r²SCAN+rVV10 gives one Re atom on a free-standing octahedral (1T) PtS₂ monolayer missing one S atom from the upper face and a nearest S atom from the lower face (as adsorbed) (remark: this method missed its lab check) an out-of-plane distance from the centre plane of the sheet of 1.40 angstrom.
ωB97M-V//ωB97X-D3(BJ) predicts that the protonolysis reaction SiH₃N(CH₃)₂(g) + (CH₃)₃CNH₂(g) → SiH₃NHC(CH₃)₃(g) + HN(CH₃)₂(g) has a molar reaction enthalpy ΔrH at T = 298 K of 1.3 kJ/mol, a ΔGr at 1 bar and 100 °C of 2.6 kJ/mol, a ΔGr at 1 bar and 200 °C of 3.1 kJ/mol, a ΔGr at 1 bar and 300 °C of 3.7 kJ/mol and a ΔGr at 1 bar and 400 °C of 4.3 kJ/mol.
G0W0@ωB97X-D3(BJ)//ωB97X-D3(BJ) gives gaseous Mn(CO)5 (name: pentacarbonylmanganese) (remark: not checked against measurements) an ionisation energy of occupied level 7, counted from the highest, degenerate levels grouped of 14.7 eV, an ionisation energy of occupied level 8, counted from the highest, degenerate levels grouped of 14.9 eV, an ionisation energy of occupied level 9, counted from the highest, degenerate levels grouped of 15.8 eV, an ionisation energy of occupied level 10, counted from the highest, degenerate levels grouped of 16.3 eV, an ionisation energy of occupied level 11, counted from the highest, degenerate levels grouped of 16.6 eV and an ionisation energy of occupied level 12, counted from the highest, degenerate levels grouped of 17.1 eV.
ωB97X-D3(BJ) gives the transition state of the gas-phase reaction Al(CH3CH(CH3)O)(CH3)2 + Si(OH)3(Si(OH)3) → Al(CH3CH(CH3)O)(Si(OH)3)(CH3) + Si(OH)3(CH3) (singlet path, step 1 of 2; second reactant: a molecular model of an oxygen vacancy, which is an Si-Si bond; surface modeled: silica) (remark: another of the model's groups binds in the highest saddle, which may lie too low) a distance between the Al and C atoms whose bond is broken in the reaction of 2.23 angstrom, a Mayer bond order (MBO) of the Al–C bond cleaved during the reaction of 0.56, a length of the Si-Si bond cleaved in the reaction of 2.29 angstrom, a MBO(Si–Si), bond broken by the reaction of 0.91, an Al–Si distance (bond formed in the reaction) of 3.04 angstrom and a Mayer bond order (MBO) of the Al–Si bond created during the reaction of 0.03.
r²SCAN+rVV10 predicts that an m-HfO₂ (011) slab in vacuum (P21/c, 8 cation layers) (after adsorption of 5 H₂O per 37 Å² on each of the two surfaces) (remark: not checked against measurements) has an average net Bader charge of surface H₂O not coordinated to any cation of -0.02 e.
r²SCAN+rVV10 gives one N2 molecule in Na₂Si₂O₅ in the amorphous state (lowest-energy solute site in one amorphous cell, centred 2.31 Å from the nearest atom of the solute-free host, minimum solute–host separation r(N–Na) = 2.61 Å) (remark: not checked against measurements; a learned potential made the glass; bonds of the glass change) an insertion energy (from the gas phase, negative when bound) of -0.05 eV and a ZPE correction to the solution energy of 0.04 eV.
r²SCAN on HSE06 geometries gives a pair made of a Ga monovacancy and In incorporated on the Ga sublattice (VGa–InGa) in α-gallium mononitride (charge 0, spin 3/2, about Cs symmetry, nucleus: Ga with 4 N at 1.92 to 1.95 Å, 5.2 Å from the atom with the most spin, mean of 2 alike) (remark: the isotropic part lacks core polarization; in a test radical the isotropic part was over 25% off the all-electron value) an isotropic hyperfine parameter a(⁶⁹Ga) of -33.3 MHz and a ⁶⁹Ga anisotropic hyperfine parameter b (A∥ = a + 2b) of 0.33 MHz.
B3LYP-D4/C-PCM predicts that the intermediate in the aqueous cleavage of the Si-O bond of Si(OH)3-OSi(NH2)3 (a cluster model of silicon oxynitride) by H3PO4 (3 further explicit waters, etchant at 1 mol/L, associative path; at this point: adduct) has a distance between the central Si and the leaving O of 1.672 angstrom.
ωB97X-D3(BJ) gives gaseous RuH(dmbd)(PH2)(CO)2 (dmbd: 2,3-dimethylbutadiene) (remark: a species has a lower, rearranged form) an electric dipole magnitude of 4.48 D.
HSE06 ΔSCF on r²SCAN geometries gives an O atom (neighbours Zn at 2.03 Å (which has 4 O), Zn at 2.14 Å (4 O), In at 2.16 Å (5 O), In at 2.18 Å (6 O); 2.6 Å from the defect) at an O vacancy holding one H (charge -1; as H on metal; the missing O was bonded to 3 In and 1 Zn; nearest metals In at 2.1 Å, In at 2.1 Å, In at 2.4 Å, Zn at 2.4 Å and Zn at 3.0 Å) in InGaZnO₄ in the amorphous state (remark: not checked against measurements; a learned potential made the glass; it may ionize in a larger cell; metals trap two of the electrons, and in HSE06 such forms are almost never as stable as charge +1; without the cell's charged background, about 0.2 eV higher per unit of positive charge) an O 1s core-level shift (CLS) from the mean O binding energy in the pristine film of -0.92 eV.
r²SCAN predicts that an O atom (bonded to 2 Ga and 1 Zn at 1.81 to 2.03 Å) in amorphous In-Ga-Zn oxide (In:Ga:Zn = 3:2:1) (defect-free, quenched sample 8) (remark: such values missed their lab check; a learned potential made the glass) has a ¹⁷O NMR quadrupolar coupling parameter C_Q of 5.24 MHz and a ηQ of 0.45.
rev-vdW-DF2 gives CH3 adsorbed on Si-terminated C54-TiSi2(111) precovered with 3.9 (Cp) per nm² (1.82 nm² surface supercell) (remark: this method missed its lab check on clean surfaces; the layer has a lower arrangement that the search missed) a ΔE_ads (negative for stable adsorption) of -1.98 eV.
optB88-vdW//rev-vdW-DF2 predicts that Ni(CH2CHCH2)Cp adsorbed on Ni/Si-terminated NiSi(111) precovered with 5.2 Cl per nm² (1.16 nm² surface supercell) (remark: the same calculation in rev-vdW-DF2 missed its lab check on clean surfaces; the search may have missed a lower arrangement of the layer; it binds differently on the clean surface) has a ΔΔE_ads vs. clean surface (positive = weaker binding) of 1.18 eV.
PBEsol gives the band of the symmetric Ge-H stretch of GeH3 bonded to Si (one mode per cell) at the reacting site after the step Ge2H6(g) → GeH3* + GeH3* (at the two atoms of one dimer (bare Si and bare Sn)) on Si (001) (2×1 phase, H-capped elsewhere) (2.4 nm² supercell) (remark: the product may have lower forms) a mean bond distance of the stretching bonds of 1.537 angstrom.
rev-vdW-DF2 predicts that the reaction COH* → OH* + C* on Al/Cu-terminated η2-CuAl(001) (axes b < c < a) has a C–O distance in the transition state, breaking bond of 1.92 angstrom, a ν_imag of the transition state (magnitude, slab frozen) of 280 1/cm, a net Bader charge on the adsorbate in the activated complex of -2.03 e and a ZPE correction to the forward barrier of -0.04 eV.
G0W0@ωB97X-D3(BJ)//ωB97X-D3(BJ) gives gaseous MnOF2 (name: difluorooxomanganese) (remark: not checked against measurements) an ionisation energy of occupied level 1, counted from the highest, degenerate levels grouped of 11.7 eV, an ionisation energy of occupied level 2, counted from the highest, degenerate levels grouped of 13.2 eV, an ionisation energy of occupied level 3, counted from the highest, degenerate levels grouped of 13.3 eV, an ionisation energy of occupied level 4, counted from the highest, degenerate levels grouped of 13.7 eV, an ionisation energy of occupied level 5, counted from the highest, degenerate levels grouped of 14.1 eV and an ionisation energy of occupied level 6, counted from the highest, degenerate levels grouped of 14.9 eV.
RPBE//r²SCAN+rVV10 predicts that the etch step (*Ge)SiHCl2 + H2O(g) → *GeH + SiHCl2(OH)(g) (H2O breaking the last Si-Ge back bond) on slab of Ge(111) whose top-layer atoms are each capped with one H (1.25 nm² supercell) (remark: r2SCAN+rVV10 missed its lab check on barriers) has a ΔE‡ relative to the adsorbed reactants of 1.23 eV, a barrier height relative to the separated reactants of 1.29 eV, a reverse barrier from the adsorbed products of 1.92 eV and a maximum energy increase from any state to any later state along the reaction path, counting desorption of 1.29 eV.
HSE06 predicts that a pair made of H in an interstitial position and Zr incorporated on the Si sublattice (Hᵢ–Zr_{Si}) in α-quartz silicon(IV) oxide in P3₂21, #154 (spin state with total moment 1 μB for defect charge 0 and 0 μB for defect charge -1, metastable form of the defect at charge -1) (remark: one charge is never the lowest (negative U); one vibration describes it poorly; such values missed their lab check) has a Huang–Rhys S of the final charge state 0 after a vertical transition at the geometry of charge state -1 of 62, an effective phonon frequency ħΩ for charge state 0 in the 0/-1 configuration coordinate diagram of 45 meV, a Huang–Rhys S of the final charge state -1 after a vertical transition at the geometry of charge state 0 of 62, an effective phonon frequency ħΩ for charge state -1 in the 0/-1 configuration coordinate diagram of 42 meV and a photoluminescence linewidth at 0 K for recombination of a valence-band hole with the defect in charge state -1 of 0.53 eV.
PBEsol ΔSCF on r²SCAN+rVV10 geometries gives a surface Ir atom (bonded to 9 Ir, and to C of the adsorbate; 1.1 Å below the adsorbate-free surface's top heavy atom) beside intact adsorbed dicobalt hexacarbonyl tert-butylacetylene on (2×2) phase of fcc-site O on Ir(111) at 1/4 ML coverage (surface coverage 0.98 nm⁻²) (remark: its lab check passed, but had no case like this; at best metastable, as a reacted form is lower) an EB(Ir 4f7/2) (EF = 0, calibrated to one experimental line) of 60.56 eV and an EB(Ir 4f7/2) − EB(substrate Ir 4f7/2) of -0.24 eV.
DD-PBE0 on r²SCAN geometries gives interstitially incorporated Co in amorphous ZrSiO₄ (mean of per-cell minimum-energy sites) (remark: not checked against measurements; a learned potential made the glass) a transition level ε(3+/2+) measured from the VBM of 1.35 eV and a transition level ε(2+/+) measured from the VBM of 4.64 eV.
HSE06 predicts that In on Hf's site near the interface of amorphous HfO2 on amorphous InGa3Zn2O8 (0.6 Å into the amorphous HfO2 from interface 2, at a site bonded to 6 O) (remark: one site in one model; shallow levels aren't counted; includes a wider rearrangement of the stack) has a stable charge state at the a-InGa₃Zn₂O₈ VBM of 1 e and a defect charge state with the Fermi level at the conduction band edge of amorphous InGa₃Zn₂O₈ of -1 e.
harmonic transition-state theory on RPBE//rev-vdW-DF2 predicts that the reaction NH₃* + Cl* → NH₂* + HCl* on Al-terminated NiAl(100) (remark: a lower minimum lies just before the saddle; a reactant or product has no intact minimum) has a log10 of the site-normalized forward rate constant in s⁻¹ at unit coverages, 200 °C of -5.8, a log10 of the site-normalized forward rate constant in s⁻¹ at unit coverages, 300 °C of -2.7 and a log10 of the site-normalized forward rate constant in s⁻¹ at unit coverages, 400 °C of -0.5.
DD-PBE0 on HSE06 geometries predicts that a pair made of Sr incorporated on the Zr sublattice and C incorporated on the O sublattice (SrZr–CO) in monoclinic zirconium(IV) oxide in P2₁/c, #14 (charge state -1, total spin 1/2, O site with CN = 3 (avg. O–Zr 2.09 Å), point group ≈ C1) has a summed spin population Σρ(C) of 0.69 electrons, a summed spin population Σρ(O) of 0.22 electrons, a summed spin population Σρ(Sr) of 0.00 electrons and a summed spin population Σρ(Zr) of 0.09 electrons.
rev-vdW-DF2 gives the cleavage of AlH₂* into AlH* and H* on the Al/Cu-terminated (101) surface of θ-phase CuAl₂ (remark: this method missed its lab check) a transition-state energy relative to the adsorbed reactant of 0.32 eV.